Computed values

TaPd3 in Pmmn, (101) surface
functional: r2SCAN meta-GGA
surface formation energy: 2.15 J m-2

CaTa<sub>2</sub>O<sub>6</sub> in #62
functional: r2SCAN meta-GGA
crystal density: 7.41 g/cm³
decomposition energy (negative if stable): -29 meV/atom
energy of cohesion: 7.18 eV atom⁻¹

Li3PaSe4 in P2/c
functional: HSE06 hybrid DFT
calculated band gap: 2.26 eV

AlNb<sub>4</sub>N<sub>5</sub> in #194, neutral niobium monovacancy (V<sub>Nb</sub>), at the Nb-rich extreme
functional: r2SCAN meta-GGA
defect formation energy: 3.63 eV